formula; system; theory; remark; energy of mixing from CrCl3 and CrI3 as such sheets [meV/atom]
CrI2Cl; atomically thin sheet; r²SCAN; doubtful: it includes the strain energy of another functional's geometry; 19.54